DFT results

Within r2SCAN meta-GGA, Cu(BF4)F (space group C2/c) is found to have a formation energy from the elements of -2.53 eV atom⁻¹.

Within r2SCAN meta-GGA, SrIrIn2 (space group Cmcm) is found to have a formation energy from the elements of -0.53 eV atom⁻¹.

monoclinic ZrGe$_2$O$_6$ (space group C2/c) was studied in r2SCAN meta-GGA, where its formation energy from the elements equals -2.40 eV atom⁻¹.

Within r2SCAN meta-GGA, rhombohedral Y$_8$Zr$_{24}$BN$_{32}$ (space group R3m) (non-spin-polarized) is found to have a formation energy from the elements of -1.85 eV atom⁻¹.

Ni13Zn3 (space group I4/mmm) was studied in r2SCAN meta-GGA, where its formation energy from the elements equals -0.08 eV atom⁻¹.

Within r2SCANh, Hf8Si(CN2)15N2 (space group P1) is found to have a formation energy from the elements of -0.62 eV atom⁻¹.

hexagonal HfCr$_{47}$C$_{48}$ (space group P$\bar{6}$2m) was studied in r2SCAN meta-GGA, where its formation energy from the elements equals 0.10 eV atom⁻¹.

Within r2SCAN+rVV10, Cu2GeTe2S (space group Cc) is found to have a formation energy from the elements of -0.18 eV atom⁻¹.

monoclinic KAsBr$_4$ (space group C2/c) was studied in r2SCAN+rVV10, where its formation energy from the elements equals -0.96 eV atom⁻¹.

orthorhombic Ba$_3$SnO$_4$ (space group Pmn2$_1$) was studied in r2SCAN meta-GGA, where its formation energy from the elements equals -2.45 eV atom⁻¹.

Within r2SCAN meta-GGA, cubic La$_4$Os$_6$O$_{19}$ (space group I23) is found to have a formation energy from the elements of -2.09 eV atom⁻¹.

monoclinic Ta$_2$NbS$_6$ (space group C2/m) was studied in r2SCAN+D4, where its formation energy from the elements equals -1.20 eV atom⁻¹.

trigonal Li$_2$BaTe$_2$ (space group P$\bar{3}$m1) was studied in r2SCAN meta-GGA, where its formation energy from the elements equals -1.55 eV atom⁻¹.

monoclinic Li$_2$SnSe$_3$ (space group Cc) was studied in r2SCAN+rVV10, where its formation energy from the elements equals -0.95 eV atom⁻¹.

rhombohedral ScSbTe$_3$ (space group R3m) was studied in r2SCAN+rVV10, where its formation energy from the elements equals -0.77 eV atom⁻¹.

Within r2SCAN meta-GGA, rhombohedral TbHf$_2$Co$_9$ (space group R$\bar{3}$m) is found to have a formation energy from the elements of -0.18 eV atom⁻¹.